| Compound | System | Method | Remark | ¹⁷O quadrupole coupling constant (C_Q) [MHz] | Electric-field-gradient (EFG) asymmetry η |
|---|---|---|---|---|---|
| amorphous InGaZnO4 of low density (5.24 g/cm³) | O atom (bonded to 1 In and 2 Ga at 1.83 to 2.12 Å), defect-free, quenched sample 5 | r2SCAN | such values missed their lab check; a learned potential made the glass | 5.27 | 0.28 |